Simulation summary

r2SCAN+rVV10 gives one platinum atom on free-standing monolayer 1H-MoTe$_{2}$ with oxygen in place of one tellurium of the upper face (adsorption minimum, atom coming from beneath the sheet) a Pt Bader charge of -0.50 e, a Pt magnetic moment (Hirshfeld) of 0.00 μB, a total magnetic moment of 0 μB, a shortest Pt–Te distance d$_{min}$ of 2.51 angstrom and a shortest Pt–Mo distance d$_{min}$ of 2.84 angstrom.
r2SCAN gives substitutional Pt solute on the Rh site at a coherent (111) twin boundary in metallic rhodium in Fm$\bar{3}$m, No. 225 a net atomic charge of Pt from Bader analysis, site nearest the fault plane of -0.33 e, a d$_{min}$(Pt–X) at the site nearest the fault plane, X = any neighboring atom of 2.703 angstrom, a Q$_{Bader}$(Pt), far from the fault of -0.32 e, a shortest bond length of Pt in the bulk-like region away from the fault of 2.706 angstrom and a relaxation volume far from the fault of 1.6 Å³.